| Formula | Case | Functional | Remark | Result |
|---|---|---|---|---|
| hydroxylated α-Al2O3(0001), with 15.3 bridging OH per nm² | Al atom (in AlClHO; bonded to O and Cl, and to 3 O of the surface) of the adsorbed product of the step O-AlCl2* + H2O → O-AlCl(OH)* + HCl (earlier: AlCl3 monomer binds at O-H and loses Cl as HCl), coverage 0.73 per nm² | r2SCAN ΔSCF on r2SCAN+rVV10 geometries | its lab check passed, but had no case like this; the product may have lower forms | XPS chemical shift of Al 2p3/2 from the substrate component 0.70 eV; initial-state component of the Al 2p3/2 binding energy shift with respect to the substrate line 0.35 eV; relaxation contribution to the Al 2p3/2 chemical shift with respect to the substrate peak 0.35 eV |
| SiMe3F adsorbed on α-cristobalite SiO2(101) with 2.4 OSiMe3 and 2.4 OH per nm² | coverage 0.61 per nm², intact | r2SCAN+rVV10 | distant slab atoms move, so it may depend on the cell's size; one of several forms of this termination | shortest H-bond distance r(H···F), surface O-H donor 2.03 Å; maximum change in Si–F bond length upon adsorption 0.016 Å |
| a shorted capacitor of polar (Pca21) Hf0.5Zr0.5O2 (001) between Mo(110) electrodes | 8 cation planes thick, ordered alloy, bcc Mo strained to fit the film, abrupt single-domain model, polarization counted from cubic fluorite, with 1 O added for each outermost cation at its top interface, polarized away from the top interface | TASK on r2SCAN+rVV10 geometries | the same calculation in HSE06 missed its lab check | φ$_{Bn}$ at the interface where P points from the electrode into the film 2.36 eV; electron barrier height for polarization directed toward the interface 1.70 eV; hole SBH at the interface on the tail side of the polarization vector 2.96 eV; hole injection barrier at the electrode to which the polarization points 3.62 eV |
| gas-phase reaction AlI3 → AlI2 + I | - | a collision-limit estimate on r2SCAN-D4//PBE0-D3(BJ) | not checked against measurements | log₁₀ of the upper-bound high-pressure-limit rate coefficient in s⁻¹ at 200 °C -17.0; log₁₀ of the upper-bound high-pressure-limit rate coefficient in s⁻¹ at 300 °C -11.1; log₁₀ of the upper-bound high-pressure-limit rate coefficient in s⁻¹ at 400 °C -6.9 |
| gas-phase negative ion formation via e⁻ + OsH$_4$ → OsH$_3$⁻ + H | - | PBE0-D3(BJ)//ωB97X-D3(BJ) | not checked against measurements; a ground state's spin is unsure | thermodynamic threshold energy at 0 K 1.82 eV |
| cubic calcium fluoride | pair made of the H interstitial and O on the F site, charge 0, C3v symmetry, local vibrational mode: the 2nd highest of 2, a bend or wag of H across its bond to O, 2-fold degenerate | RPBE at r2SCAN's lattice | - | ν$_{harm}$ 790 cm-1 |
| an N vacancy near the interface of Si3N4 on the polar faces of Al0.25Ga0.75N | 3.3 Å into the Al0.25Ga0.75N from interface 2, the N face, (000-1), of Al0.25Ga0.75N against Si3N4, at a site bonded to 1 Al + 3 Ga, Fermi level at the VBM of Al0.25Ga0.75N, against N2 molecules | HSE06 | one site in one model; not converged with the cell's size; not checked against measurements | defect formation energy in charge state +3 -0.94 eV |
| initial complex formed between RhCl(PF3) and N2H4 in the gas phase before the oxidative-addition step that yields Rh(NH2)2Cl(PF3) | S = 1 | PBE0-D3(BJ)//ωB97X-D3(BJ) | not checked against measurements | H(298 K) − ΣH(free reactants, 298 K) -104.0 kJ mol⁻¹ |